formula; symmetry; functional; remark; harmonic average of the effective mass of holes over crystal directions [m_0]
C6H8O4; P1; r2SCAN+D3(BJ); doubtful; 4.975